{"formula": "NpLi₇O₆", "sg": "R3", "xc": "r²SCAN", "volume [Å³/atom]": 10.1}
{"formula": "NiEuIO₆", "sg": "P312", "xc": "r²SCAN", "CIE 1976 lightness": 42, "a*": 1, "color parameter b*": -4, "colour coordinate C* (CIELAB)": 4}
{"formula": "In₂Ag₄Ba", "sg": "I4/mcm", "xc": "r²SCAN", "real part of the relative permittivity at 633 nm": -1.8, "dielectric loss factor ε″ at 633 nm wavelength": 13}
{"formula": "CrPtGa", "sg": "Cm", "xc": "r²SCAN", "magnetization M [μ_B/atom]": 0.06}
{"formula": "MnF3", "sg": "P-1", "xc": "r2SCAN+U shifted to the HSE06 gap", "n∞": 1.76, "high-frequency dielectric constant ε∞": 3.09, "n(589 nm)": 1.93, "double refraction at long wavelengths": 0.159, "birefringence (λ = 589 nm)": 0.331, "direct-transition absorption onset at α = 1 × 10⁴ cm⁻¹ [eV]": 2.29}
{"formula": "PdGd₂Si₃", "sg": "P6/mmm", "xc": "r²SCAN", "imaginary part of the dielectric constant due to interband transitions at 0.5 eV": 24, "imaginary part of the dielectric constant due to interband transitions at 0.75 eV": 16, "imaginary part of the dielectric constant due to interband transitions at 1 eV": 16, "imaginary part of the dielectric constant due to interband transitions at 1.25 eV": 17, "imaginary part of the dielectric constant due to interband transitions at 1.5 eV": 18, "imaginary part of the dielectric constant due to interband transitions at 2 eV": 21}
{"formula": "IrF6", "sg": "Pnma", "xc": "r2SCAN+rVV10", "hole effective mass along the a axis [m₀]": 19, "c-axis hole effective mass [m₀]": 34}
{"formula": "C₁₄H₂₄F₄N₄Ti", "sg": "P1̄", "xc": "r2SCAN+rVV10", "bulk modulus B0 [GPa]": 15}
{"formula": "HfTi2Ag", "sg": "P4/mmm", "xc": "r²SCAN", "hafnium electric field gradient (Vzz) [×10²¹ V/m²]": -4.20, "electric field gradient asymmetry η at the hafnium nucleus": 0.00, "Hf NQCC (absolute value) [MHz]": 342, "highest ν_NQR(Hf) [MHz]": 73.4, "titanium electric field gradient (Vzz) [×10²¹ V/m²]": 1.05, "electric field gradient asymmetry η at the titanium nucleus": 0.00}
{"formula": "LaNaRb₂Br₆", "sg": "P2₁/c", "xc": "r2SCAN+rVV10", "mean Bader charge on rubidium atoms [e]": 0.86, "mean Bader charge on sodium atoms [e]": 0.88, "mean Bader charge on lanthanum atoms [e]": 2.01, "mean Bader charge on bromine atoms [e]": -0.77}
{"formula": "MnK₂O₄", "sg": "Pnma", "xc": "r2SCAN+U", "shear elastic modulus [GPa]": 13.9, "elastic modulus (E) [GPa]": 36.2, "Poisson's ratio": 0.31, "theoretical density [g/cc]": 2.86, "bulk modulus −V(∂P/∂V) [GPa]": 30.7, "universal anisotropy index A^U": 1.1, "expt.": "density = 2.8 g/cm³ (296 K)"}
{"formula": "Ir₄FeV₅", "sg": "P4/mmm", "xc": "r²SCAN", "imaginary part of the dielectric constant due to interband transitions at 3 eV": 31, "imaginary part of the dielectric constant due to interband transitions at 5 eV": 11}